First-principles data

r2SCAN+rVV10 gives VSeI in I-4m2 a volume of 26.0 Å³/atom.
r²SCAN gives Sc4CoAu in C2/c a shear modulus of 22.5 GPa, a Young's modulus of 61.6 GPa, a Poisson ratio of 0.37, a density of 5.94 g/cm³, a hydrostatic bulk modulus of 76.9 GPa and a universal anisotropy index of 2.1.
r²SCAN gives Ni₅Cu in P-6m2, no. 187 a states at the Fermi level of 1.08 per eV per atom.
r²SCAN predicts that YTiAu₆ in Pmm2, no. 25 has a magnetic moment of 0.00 μB/atom.
r²SCAN gives MgAuZn2 in Cmcm an interband ε2 (0.5 eV) of 78, an interband ε2 (0.75 eV) of 61, an interband ε2 (1 eV) of 45, an interband ε2 (1.25 eV) of 38, an interband ε2 (1.5 eV) of 34 and an interband ε2 (2 eV) of 18.
r²SCAN gives CaZn₂Al₂ in I4/mmm, no. 139 a plasma frequency of 6.22 eV, a rms Fermi velocity of 9.21 ×10⁵ m/s, a resistivity times mean free path of 12.0 ×10⁻¹⁶ Ω m², a lowest plasma frequency of 5.88 eV, a highest plasma frequency of 6.39 eV and a resistivity times mean free path along best axis of 11.6 ×10⁻¹⁶ Ω m².
r²SCAN gives BaPdGa4 in Pmma a states at the Fermi level per eV per atom of its element (Ba 5d) of 0.27, a states at the Fermi level per eV per atom of its element (Pd 4d) of 0.16, a states at the Fermi level per eV per atom of its element (Ga 4s) of 0.073 and a states at the Fermi level per eV per atom of its element (Ga 4p) of 0.24.
HSE06 predicts that LiTlTmCl₅ in C2/c, no. 15 (remark: 4f levels left out) has a calculated band gap of 5.29 eV.
r2SCAN+rVV10 predicts that Ba₂RhInN in P4/mmm, no. 123 has a formation energy of -0.52 eV/atom.
r²SCAN predicts that Ca4Pd2Au3 in P-3m1 has an interband ε2 (3 eV) of 5.6 and an interband ε2 (5 eV) of 5.2.
r²SCAN gives Ta₄Ir₅Ga in Pmmm, no. 47 a permittivity at 633 nm (ε1) of 12 and a permittivity at 633 nm (ε2) of 19.
r²SCAN gives SrEuCu₂S₂F₂ in P4mm, no. 99 a quadrupole coupling size (Eu) of 4.61 MHz, a highest NQR line (Eu) of 1.38 MHz, a field gradient Vzz (Cu) of 0.31 ×10²¹ V/m², a field gradient's asymmetry (Cu) of 0.51, a quadrupole coupling size (Cu) of 1.66 MHz and a highest NQR line (Cu) of 0.866 MHz.
r2SCAN+rVV10 predicts that BaAuP in Cmcm, no. 63 has a permittivity at 633 nm (ε1) of 12 and a permittivity at 633 nm (ε2) of 8.3.
r2SCAN+U gives Ba2NiReO6 in Fm-3m a calculated whole band gap of the insulating spin of 2.97 eV.
r²SCAN predicts that LaScMg4 in F-43m has a states at the Fermi level per eV per atom of its element (La 5d) of 1.42, a states at the Fermi level per eV per atom of its element (La 4f) of 0.19 and a states at the Fermi level per eV per atom of its element (Sc 3d) of 2.40.
r²SCAN predicts that Y₅Pd₂Al₄ in Pbam, no. 55 has an elastic constant (C44) of 47.4 GPa, an elastic constant (C55) of 59.3 GPa and an elastic constant (C66) of 40.5 GPa.